r2SCAN predicts that CsMgCoH6 in P312 has an elastic shear modulus of 14.8 GPa, an elastic modulus of 38.4 GPa, a Poisson's ratio σ of 0.30, a mass density of 3.10 g/cm3, a bulk modulus (K) of 31.4 GPa and a universal anisotropy of 1.8.
r2SCAN gives TaAgS2 in P63/mmc, No. 194 an elastic shear modulus of 37.0 GPa, an elastic modulus of 99.1 GPa, a Poisson's ratio σ of 0.34, a mass density of 7.75 g/cm3, a bulk modulus (K) of 99.6 GPa and a universal anisotropy of 5.5.